Formula; Symmetry; System; Functional; Remark; Result
FePt; C2/m; (100) surface, 13.0 Å film; r2SCAN meta-GGA; -; "density of states within about 0.2 eV of the Fermi level 0.675 states/eV per atom; spin polarisation near the Fermi level -57.51 %; largest spin moment on one atom 3.341 μB"
Hf4TaSe10; P-3m1; -; optB88-vdW; -; density of states within about 0.4 eV of the Fermi level 0.202 states/eV per atom
L12 VCo3; -; (111) face, 4.0 Å film; DFT (PBEsol); doubtful; "density of states within about 0.2 eV of the Fermi level 0.962 states/eV per atom; spin polarisation near the Fermi level -20.39 %; largest spin moment on one atom 1.197 μB"
Ga2Al4N3P3; Cm; neutral Al vacancy (site 4 of 4), 48-atom cell; HSE06 hybrid DFT; -; "calculated widest gap near the Fermi level 1.288 eV; calculated gap between filled and empty levels 0.000 eV"
orthorhombic CsH2I; Pmmn, #59; sulfur atom occupying an iodine lattice site, 1 in 8; r2SCAN meta-GGA; -; "lattice constant a 5.427 Å; lattice constant b 5.616 Å; lattice constant c 8.152 Å; mean distance from the doped site to its 2 nearest neighbours 2.646 Å; change in volume per atom -1.793 %"
tetragonal ZrTiCu; P4/nmm, #129; -; r2SCAN meta-GGA; -; "lattice constant a 3.073 Å; lattice constant c 10.89 Å; density 6.543 g/cm³; mean distance to the nearest neighbour 2.722 Å; shortest distance between two atoms 2.628 Å"
orthorhombic CuRhSiS4; Imma, #74; lead atom occupying a rhodium lattice site, 1 in 4; r2SCAN+rVV10; -; substitution energy 2.88 eV
tetragonal ordered La4As2.5P0.5; I-4, #82; antimony atom occupying an arsenic lattice site (site 2 of 2), 20% Sb; DFT (PBEsol); -; density of states within about 0.4 eV of the Fermi level 0.796 states/eV per atom
Sc5In2GaN8; Cm; neutral In vacancy (site 2 of 2), 32-atom cell, from the pure elements; DFT (PBEsol); doubtful; formation energy 5.22 eV
trigonal In6NAs5; P3m1, #156; neutral antisite indium on the arsenic sublattice (site 5 of 5), 36-atom cell, from the pure elements; DFT (PBEsol); -; formation energy 1.94 eV
monoclinic TaNb2Al9; C2/m, #12; -; DFT (PBEsol); -; volume 15.6 Å³/atom
monoclinic Be2Cd2Zn3S7; Cm, #8; indium atom occupying a cadmium lattice site (site 2 of 2), 1 in 6; HSE06 hybrid DFT; -; "calculated widest gap near the Fermi level 1.961 eV; calculated gap between filled and empty levels 0.587 eV; net spin moment of the cell 0.999 μB; largest spin moment on one atom 0.297 μB"
tetragonal ordered CuGa0.5Al0.5Se2; I-42m, #121; zinc atom occupying an aluminum lattice site, 1 in 5; optB86b-vdW; doubtful: it includes the strain energy of another functional's geometry; substitution energy 0.77 eV
Sc4SeS3; Pm-3m; neutral Se vacancy, 32-atom cell; rSCAN; -; density of states within about 0.4 eV of the Fermi level 0.588 states/eV per atom
MnAu3Cu4; Pmma; Pt substituting for Cu (site 1 of 2), 1 in 16; r2SCAN meta-GGA; -; "density of states within about 0.4 eV of the Fermi level 0.329 states/eV per atom; spin polarisation near the Fermi level -13.26 %; net spin moment of the cell 17.28 μB; largest spin moment on one atom 4.205 μB"
cubic ordered Hf0.25Ti0.75NiSi; P-43m, #215; -; DFT (PBEsol); -; birefringence (extraordinary less ordinary index) 0.000